With DFT-LDA, we obtain for LaCr2B6 in Immm (remark: doubtful: it includes the strain energy of another functional's geometry) a formation energy of -0.57 eV per atom.

With DFT (PBEsol), we obtain for InSc2N3 in I4/mmm, tetragonal a formation energy of -1.30 eV per atom.